r2SCAN + SOC + Boltzmann transport with a constant mean free path predicts that LaPd₂Ga [Pnma, #62] (structure relaxed with r2SCAN, axes chosen so that a > b > c) (remark: not checked against measurements) has a transverse orbital magnetoresistance Δρ/ρ (averaged over three axes, with field times mean free path at 100 T nm) of 4.5 %, a transverse orbital magnetoresistance Δρ/ρ (averaged over three axes, with field times mean free path at 1000 T nm) of 90 %, a longitudinal orbital magnetoresistance Δρ/ρ (averaged over three axes, with field times mean free path at 100 T nm) of 1.1 % and a longitudinal orbital magnetoresistance Δρ/ρ (averaged over three axes, with field times mean free path at 1000 T nm) of 17 %. PBEsol + Boltzmann transport with a constant mean free path predicts that ScCd₇ [Cmcm, #63] (relaxed using the r2SCAN functional, a the shortest axis and b the longest) (remark: not checked against measurements) has a transverse orbital magnetoresistance Δρ/ρ (averaged over three axes, with field times mean free path at 100 T nm) of 4.4 %, a transverse orbital magnetoresistance Δρ/ρ (averaged over three axes, with field times mean free path at 1000 T nm) of 86 %, a longitudinal orbital magnetoresistance Δρ/ρ (averaged over three axes, with field times mean free path at 100 T nm) of 2.4 % and a longitudinal orbital magnetoresistance Δρ/ρ (averaged over three axes, with field times mean free path at 1000 T nm) of 36 %. HSE06 + Boltzmann transport with a constant mean free path predicts that BaNi₂Ge₂ [I4/mmm, #139] (r2SCAN-optimized geometry) (remark: not checked against measurements) has a transverse orbital magnetoresistance Δρ/ρ (averaged over three axes, with field times mean free path at 100 T nm) of 0.92 %, a transverse orbital magnetoresistance Δρ/ρ (averaged over three axes, with field times mean free path at 1000 T nm) of 25 %, a longitudinal orbital magnetoresistance Δρ/ρ (averaged over three axes, with field times mean free path at 100 T nm) of 0.28 % and a longitudinal orbital magnetoresistance Δρ/ρ (averaged over three axes, with field times mean free path at 1000 T nm) of 4.8 %. HSE06 + Boltzmann transport with a constant mean free path gives Lu₃TlC [Pm3̄m, #221] (r2SCAN-optimized geometry) (remark: not checked against measurements; its Fermi surface is small, so slight doping could change this greatly) a transverse orbital magnetoresistance Δρ/ρ (averaged over three axes, with field times mean free path at 100 T nm) of 7.8 %, a transverse orbital magnetoresistance Δρ/ρ (averaged over three axes, with field times mean free path at 1000 T nm) of 230 %, a longitudinal orbital magnetoresistance Δρ/ρ (averaged over three axes, with field times mean free path at 100 T nm) of 2.2 % and a longitudinal orbital magnetoresistance Δρ/ρ (averaged over three axes, with field times mean free path at 1000 T nm) of 17 %. r2SCAN + Boltzmann transport with a constant mean free path gives Lu₃Pd₂Ga₉ [Immm, #71] (relaxed using the r2SCAN functional, a the shortest axis and c the longest) (remark: not checked against measurements) a transverse orbital magnetoresistance Δρ/ρ (averaged over three axes, with field times mean free path at 100 T nm) of 3.6 %, a transverse orbital magnetoresistance Δρ/ρ (averaged over three axes, with field times mean free path at 1000 T nm) of 82 %, a longitudinal orbital magnetoresistance Δρ/ρ (averaged over three axes, with field times mean free path at 100 T nm) of 1.4 % and a longitudinal orbital magnetoresistance Δρ/ρ (averaged over three axes, with field times mean free path at 1000 T nm) of 19 %. HSE06 + Boltzmann transport with a constant mean free path gives Hf₃Cu₄Si₂ [P6̄2m, #189] (r2SCAN-optimized geometry) (remark: not checked against measurements) a transverse orbital magnetoresistance Δρ/ρ (averaged over three axes, with field times mean free path at 100 T nm) of 2.4 %, a transverse orbital magnetoresistance Δρ/ρ (averaged over three axes, with field times mean free path at 1000 T nm) of 63 %, a longitudinal orbital magnetoresistance Δρ/ρ (averaged over three axes, with field times mean free path at 100 T nm) of 0.92 % and a longitudinal orbital magnetoresistance Δρ/ρ (averaged over three axes, with field times mean free path at 1000 T nm) of 15 %. LAK + Boltzmann transport with a constant mean free path predicts that C15 YIr₂ [Fd3̄m, #227] (r2SCAN-optimized geometry) (remark: not checked against measurements) has a transverse orbital magnetoresistance Δρ/ρ (averaged over three axes, with field times mean free path at 100 T nm) of 4.5 %, a transverse orbital magnetoresistance Δρ/ρ (averaged over three axes, with field times mean free path at 1000 T nm) of 95 %, a longitudinal orbital magnetoresistance Δρ/ρ (averaged over three axes, with field times mean free path at 100 T nm) of 1.3 % and a longitudinal orbital magnetoresistance Δρ/ρ (averaged over three axes, with field times mean free path at 1000 T nm) of 19 %. r2SCAN + Boltzmann transport with a constant mean free path predicts that SrPdCd2 [Cmcm] (r2SCAN structure, axes a < c < b) (remark: not checked against measurements) has a transverse orbital magnetoresistance Δρ/ρ (averaged over three axes, with field times mean free path at 100 T nm) of 2.8 %, a transverse orbital magnetoresistance Δρ/ρ (averaged over three axes, with field times mean free path at 1000 T nm) of 64 %, a longitudinal orbital magnetoresistance Δρ/ρ (averaged over three axes, with field times mean free path at 100 T nm) of 1.2 % and a longitudinal orbital magnetoresistance Δρ/ρ (averaged over three axes, with field times mean free path at 1000 T nm) of 20 %. r2SCAN + SOC + Boltzmann transport with a constant mean free path gives MgNi2Sn [Fm-3m] (r2SCAN structure) (remark: not checked against measurements) a transverse orbital magnetoresistance Δρ/ρ (averaged over three axes, with field times mean free path at 100 T nm) of 0.67 %, a transverse orbital magnetoresistance Δρ/ρ (averaged over three axes, with field times mean free path at 1000 T nm) of 18 %, a longitudinal orbital magnetoresistance Δρ/ρ (averaged over three axes, with field times mean free path at 100 T nm) of 0.15 % and a longitudinal orbital magnetoresistance Δρ/ρ (averaged over three axes, with field times mean free path at 1000 T nm) of 6.2 %. r2SCAN + SOC + Boltzmann transport with a constant mean free path predicts that orthorhombic OsB₂ (relaxed using the r2SCAN functional, a the shortest axis and b the longest) (remark: not checked against measurements) has a transverse orbital magnetoresistance Δρ/ρ (averaged over three axes, with field times mean free path at 100 T nm) of 0.49 %, a transverse orbital magnetoresistance Δρ/ρ (averaged over three axes, with field times mean free path at 1000 T nm) of 24 %, a longitudinal orbital magnetoresistance Δρ/ρ (averaged over three axes, with field times mean free path at 100 T nm) of 0.14 % and a longitudinal orbital magnetoresistance Δρ/ρ (averaged over three axes, with field times mean free path at 1000 T nm) of 6.2 %. r2SCAN + Boltzmann transport with a constant mean free path predicts that Lu3Ru2Ge3 [Cmcm] (r2SCAN structure, axes a < b < c) (remark: not checked against measurements) has a transverse orbital magnetoresistance Δρ/ρ (averaged over three axes, with field times mean free path at 100 T nm) of 1.6 %, a transverse orbital magnetoresistance Δρ/ρ (averaged over three axes, with field times mean free path at 1000 T nm) of 38 %, a longitudinal orbital magnetoresistance Δρ/ρ (averaged over three axes, with field times mean free path at 100 T nm) of 0.58 % and a longitudinal orbital magnetoresistance Δρ/ρ (averaged over three axes, with field times mean free path at 1000 T nm) of 10 %. LAK + Boltzmann transport with a constant mean free path gives La₂Zn₅Sn [Cmcm, #63] (relaxed using the r2SCAN functional, a the shortest axis and b the longest) (remark: not checked against measurements) a transverse orbital magnetoresistance Δρ/ρ (averaged over three axes, with field times mean free path at 100 T nm) of 3.0 %, a transverse orbital magnetoresistance Δρ/ρ (averaged over three axes, with field times mean free path at 1000 T nm) of 72 %, a longitudinal orbital magnetoresistance Δρ/ρ (averaged over three axes, with field times mean free path at 100 T nm) of 1.6 % and a longitudinal orbital magnetoresistance Δρ/ρ (averaged over three axes, with field times mean free path at 1000 T nm) of 31 %. r2SCAN + SOC + Boltzmann transport with a constant mean free path predicts that filled skutterudite BaRu₄Sb₁₂ (r2SCAN-optimized geometry) (remark: not checked against measurements) has a transverse orbital magnetoresistance Δρ/ρ (averaged over three axes, with field times mean free path at 100 T nm) of 2.8 %, a transverse orbital magnetoresistance Δρ/ρ (averaged over three axes, with field times mean free path at 1000 T nm) of 71 %, a longitudinal orbital magnetoresistance Δρ/ρ (averaged over three axes, with field times mean free path at 100 T nm) of 0.99 % and a longitudinal orbital magnetoresistance Δρ/ρ (averaged over three axes, with field times mean free path at 1000 T nm) of 15 %. PBEsol + Boltzmann transport with a constant mean free path predicts that LaCu2Si2 [I4/mmm] (r2SCAN structure) (remark: not checked against measurements) has a transverse orbital magnetoresistance Δρ/ρ (averaged over three axes, with field times mean free path at 100 T nm) of 0.81 %, a transverse orbital magnetoresistance Δρ/ρ (averaged over three axes, with field times mean free path at 1000 T nm) of 25 %, a longitudinal orbital magnetoresistance Δρ/ρ (averaged over three axes, with field times mean free path at 100 T nm) of 0.57 % and a longitudinal orbital magnetoresistance Δρ/ρ (averaged over three axes, with field times mean free path at 1000 T nm) of 20 %. HSE06 + Boltzmann transport with a constant mean free path predicts that LaMgAg [P6̄2m, #189] (r2SCAN-optimized geometry) (remark: not checked against measurements) has a transverse orbital magnetoresistance Δρ/ρ (averaged over three axes, with field times mean free path at 100 T nm) of 2.1 %, a transverse orbital magnetoresistance Δρ/ρ (averaged over three axes, with field times mean free path at 1000 T nm) of 61 %, a longitudinal orbital magnetoresistance Δρ/ρ (averaged over three axes, with field times mean free path at 100 T nm) of 1.3 % and a longitudinal orbital magnetoresistance Δρ/ρ (averaged over three axes, with field times mean free path at 1000 T nm) of 23 %. PBEsol + Boltzmann transport with a constant mean free path predicts that LaNiPO [P4/nmm, #129] (r2SCAN-optimized geometry) (remark: not checked against measurements) has a transverse orbital magnetoresistance Δρ/ρ (averaged over three axes, with field times mean free path at 100 T nm) of 0.34 %, a transverse orbital magnetoresistance Δρ/ρ (averaged over three axes, with field times mean free path at 1000 T nm) of 26 %, a longitudinal orbital magnetoresistance Δρ/ρ (averaged over three axes, with field times mean free path at 100 T nm) of 0.17 % and a longitudinal orbital magnetoresistance Δρ/ρ (averaged over three axes, with field times mean free path at 1000 T nm) of 8.7 %. LAK + Boltzmann transport with a constant mean free path predicts that LaRu₂As₂ [I4/mmm, #139] (r2SCAN-optimized geometry) (remark: not checked against measurements) has a transverse orbital magnetoresistance Δρ/ρ (averaged over three axes, with field times mean free path at 100 T nm) of 0.49 %, a transverse orbital magnetoresistance Δρ/ρ (averaged over three axes, with field times mean free path at 1000 T nm) of 18 %, a longitudinal orbital magnetoresistance Δρ/ρ (averaged over three axes, with field times mean free path at 100 T nm) of 0.21 % and a longitudinal orbital magnetoresistance Δρ/ρ (averaged over three axes, with field times mean free path at 1000 T nm) of 10 %. r2SCAN + SOC + Boltzmann transport with a constant mean free path gives La₃Al [Pm3̄m, #221] (r2SCAN-optimized geometry) (remark: not checked against measurements; the lattice has imaginary phonons at 295 K in one or more functionals) a transverse orbital magnetoresistance Δρ/ρ (averaged over three axes, with field times mean free path at 100 T nm) of 1.7 %, a transverse orbital magnetoresistance Δρ/ρ (averaged over three axes, with field times mean free path at 1000 T nm) of 40 %, a longitudinal orbital magnetoresistance Δρ/ρ (averaged over three axes, with field times mean free path at 100 T nm) of 1.3 % and a longitudinal orbital magnetoresistance Δρ/ρ (averaged over three axes, with field times mean free path at 1000 T nm) of 30 %. HSE06 + Boltzmann transport with a constant mean free path gives 3R-Ta2CS2 [R-3m] (r2SCAN structure) (remark: not checked against measurements; without dispersion, so weakly bound layers or chains may lie too far apart) a transverse orbital magnetoresistance Δρ/ρ (averaged over three axes, with field times mean free path at 100 T nm) of 1.5 %, a transverse orbital magnetoresistance Δρ/ρ (averaged over three axes, with field times mean free path at 1000 T nm) of 52 %, a longitudinal orbital magnetoresistance Δρ/ρ (averaged over three axes, with field times mean free path at 100 T nm) of 0.97 % and a longitudinal orbital magnetoresistance Δρ/ρ (averaged over three axes, with field times mean free path at 1000 T nm) of 27 %. PBEsol + Boltzmann transport with a constant mean free path gives SrRh₂Ge₂ [I4/mmm, #139] (r2SCAN-optimized geometry) (remark: not checked against measurements) a transverse orbital magnetoresistance Δρ/ρ (averaged over three axes, with field times mean free path at 100 T nm) of 0.68 %, a transverse orbital magnetoresistance Δρ/ρ (averaged over three axes, with field times mean free path at 1000 T nm) of 19 %, a longitudinal orbital magnetoresistance Δρ/ρ (averaged over three axes, with field times mean free path at 100 T nm) of 0.14 % and a longitudinal orbital magnetoresistance Δρ/ρ (averaged over three axes, with field times mean free path at 1000 T nm) of 4.0 %. r2SCAN + SOC + Boltzmann transport with a constant mean free path gives LuNiBC [P4/nmm, #129] (r2SCAN-optimized geometry) (remark: not checked against measurements) a transverse orbital magnetoresistance Δρ/ρ (averaged over three axes, with field times mean free path at 100 T nm) of 0.59 %, a transverse orbital magnetoresistance Δρ/ρ (averaged over three axes, with field times mean free path at 1000 T nm) of 19 %, a longitudinal orbital magnetoresistance Δρ/ρ (averaged over three axes, with field times mean free path at 100 T nm) of 0.16 % and a longitudinal orbital magnetoresistance Δρ/ρ (averaged over three axes, with field times mean free path at 1000 T nm) of 3.4 %. HSE06 + Boltzmann transport with a constant mean free path predicts that ordered Mg₀.₅Cd₀.₅Ag [Fm3̄m, #225] (r2SCAN-optimized geometry) (remark: not checked against measurements) has a transverse orbital magnetoresistance Δρ/ρ (averaged over three axes, with field times mean free path at 100 T nm) of 0.85 %, a transverse orbital magnetoresistance Δρ/ρ (averaged over three axes, with field times mean free path at 1000 T nm) of 23 %, a longitudinal orbital magnetoresistance Δρ/ρ (averaged over three axes, with field times mean free path at 100 T nm) of 0.31 % and a longitudinal orbital magnetoresistance Δρ/ρ (averaged over three axes, with field times mean free path at 1000 T nm) of 11 %. HSE06 + Boltzmann transport with a constant mean free path predicts that hexagonal close-packed Na (r2SCAN-optimized geometry) (remark: not checked against measurements) has a transverse orbital magnetoresistance Δρ/ρ (averaged over three axes, with field times mean free path at 100 T nm) of 0.00 %, a transverse orbital magnetoresistance Δρ/ρ (averaged over three axes, with field times mean free path at 1000 T nm) of 0.00 %, a longitudinal orbital magnetoresistance Δρ/ρ (averaged over three axes, with field times mean free path at 100 T nm) of 0.00 % and a longitudinal orbital magnetoresistance Δρ/ρ (averaged over three axes, with field times mean free path at 1000 T nm) of 0.00 %. r2SCAN + SOC + Boltzmann transport with a constant mean free path gives HfPtAl [P6̄2m, #189] (r2SCAN-optimized geometry) (remark: not checked against measurements) a transverse orbital magnetoresistance Δρ/ρ (averaged over three axes, with field times mean free path at 100 T nm) of 1.2 %, a transverse orbital magnetoresistance Δρ/ρ (averaged over three axes, with field times mean free path at 1000 T nm) of 34 %, a longitudinal orbital magnetoresistance Δρ/ρ (averaged over three axes, with field times mean free path at 100 T nm) of 0.62 % and a longitudinal orbital magnetoresistance Δρ/ρ (averaged over three axes, with field times mean free path at 1000 T nm) of 14 %. LAK + Boltzmann transport with a constant mean free path gives LuNiAl₂ [Cmcm, #63] (relaxed using the r2SCAN functional, a the shortest axis and b the longest) (remark: not checked against measurements) a transverse orbital magnetoresistance Δρ/ρ (averaged over three axes, with field times mean free path at 100 T nm) of 0.93 %, a transverse orbital magnetoresistance Δρ/ρ (averaged over three axes, with field times mean free path at 1000 T nm) of 24 %, a longitudinal orbital magnetoresistance Δρ/ρ (averaged over three axes, with field times mean free path at 100 T nm) of 0.38 % and a longitudinal orbital magnetoresistance Δρ/ρ (averaged over three axes, with field times mean free path at 1000 T nm) of 8.8 %. HSE06 + Boltzmann transport with a constant mean free path predicts that Ta₆Zn₇ [R3̄m, #166] (r2SCAN-optimized geometry) (remark: not checked against measurements) has a transverse orbital magnetoresistance Δρ/ρ (averaged over three axes, with field times mean free path at 100 T nm) of 4.3 %, a transverse orbital magnetoresistance Δρ/ρ (averaged over three axes, with field times mean free path at 1000 T nm) of 100 %, a longitudinal orbital magnetoresistance Δρ/ρ (averaged over three axes, with field times mean free path at 100 T nm) of 2.0 % and a longitudinal orbital magnetoresistance Δρ/ρ (averaged over three axes, with field times mean free path at 1000 T nm) of 31 %. r2SCAN + Boltzmann transport with a constant mean free path predicts that ZrCd [P4/nmm, #129] (r2SCAN-optimized geometry) (remark: not checked against measurements) has a transverse orbital magnetoresistance Δρ/ρ (averaged over three axes, with field times mean free path at 100 T nm) of 1.2 %, a transverse orbital magnetoresistance Δρ/ρ (averaged over three axes, with field times mean free path at 1000 T nm) of 45 %, a longitudinal orbital magnetoresistance Δρ/ρ (averaged over three axes, with field times mean free path at 100 T nm) of 0.66 % and a longitudinal orbital magnetoresistance Δρ/ρ (averaged over three axes, with field times mean free path at 1000 T nm) of 18 %. PBEsol + Boltzmann transport with a constant mean free path predicts that hcp Sr [P63/mmc] (r2SCAN structure) (remark: not checked against measurements) has a transverse orbital magnetoresistance Δρ/ρ (averaged over three axes, with field times mean free path at 100 T nm) of 5.3 %, a transverse orbital magnetoresistance Δρ/ρ (averaged over three axes, with field times mean free path at 1000 T nm) of 100 %, a longitudinal orbital magnetoresistance Δρ/ρ (averaged over three axes, with field times mean free path at 100 T nm) of 1.6 % and a longitudinal orbital magnetoresistance Δρ/ρ (averaged over three axes, with field times mean free path at 1000 T nm) of 30 %. LAK + Boltzmann transport with a constant mean free path predicts that Ba3Ir4Ge16 [I4/mmm] (r2SCAN structure) (remark: not checked against measurements) has a transverse orbital magnetoresistance Δρ/ρ (averaged over three axes, with field times mean free path at 100 T nm) of 7.7 %, a transverse orbital magnetoresistance Δρ/ρ (averaged over three axes, with field times mean free path at 1000 T nm) of 160 %, a longitudinal orbital magnetoresistance Δρ/ρ (averaged over three axes, with field times mean free path at 100 T nm) of 3.5 % and a longitudinal orbital magnetoresistance Δρ/ρ (averaged over three axes, with field times mean free path at 1000 T nm) of 34 %. PBEsol + Boltzmann transport with a constant mean free path gives KPb₂ [P6₃/mmc, #194] (r2SCAN-optimized geometry) (remark: not checked against measurements) a transverse orbital magnetoresistance Δρ/ρ (averaged over three axes, with field times mean free path at 100 T nm) of 2.5 %, a transverse orbital magnetoresistance Δρ/ρ (averaged over three axes, with field times mean free path at 1000 T nm) of 58 %, a longitudinal orbital magnetoresistance Δρ/ρ (averaged over three axes, with field times mean free path at 100 T nm) of 0.76 % and a longitudinal orbital magnetoresistance Δρ/ρ (averaged over three axes, with field times mean free path at 1000 T nm) of 15 %. LAK + Boltzmann transport with a constant mean free path gives SrTl₂ [P6₃/mmc, #194] (r2SCAN-optimized geometry) (remark: not checked against measurements) a transverse orbital magnetoresistance Δρ/ρ (averaged over three axes, with field times mean free path at 100 T nm) of 5.3 %, a transverse orbital magnetoresistance Δρ/ρ (averaged over three axes, with field times mean free path at 1000 T nm) of 150 %, a longitudinal orbital magnetoresistance Δρ/ρ (averaged over three axes, with field times mean free path at 100 T nm) of 2.3 % and a longitudinal orbital magnetoresistance Δρ/ρ (averaged over three axes, with field times mean free path at 1000 T nm) of 25 %. HSE06 + Boltzmann transport with a constant mean free path predicts that BaSi [Cmcm, #63] (r2SCAN-optimized geometry with lattice parameters c < a < b) (remark: not checked against measurements) has a transverse orbital magnetoresistance Δρ/ρ (averaged over three axes, with field times mean free path at 100 T nm) of 2.7 %, a transverse orbital magnetoresistance Δρ/ρ (averaged over three axes, with field times mean free path at 1000 T nm) of 120 %, a longitudinal orbital magnetoresistance Δρ/ρ (averaged over three axes, with field times mean free path at 100 T nm) of 0.39 % and a longitudinal orbital magnetoresistance Δρ/ρ (averaged over three axes, with field times mean free path at 1000 T nm) of 4.7 %.